With AM05, we obtain for Ba_K in ordered K0.5Li0.5Ta0.5Nb0.5O3 (R3) (1 in 4) (remark: doubtful: it includes the strain energy of another functional's geometry) a substitution energy of -1.98 eV.
Calculations on Cu_Fe in BaFeF4 (Cmc2_1) (1 in 4) with GGA-PBEsol (remark: doubtful: it includes the strain energy of another functional's geometry) yield a substitution energy of -0.08 eV.
Calculations on N_C in Si3CGe2 (I-4m2) (1 in 5) with SevenNet-l3i5 (machine-learned potential) yield a substitution energy of -0.79 eV.
With PET-OMat-S (machine-learned potential), we obtain for Se_Br in ordered Na3OBr0.5Cl0.5 (Fm-3m) (1 in 4) a substitution energy of 1.33 eV.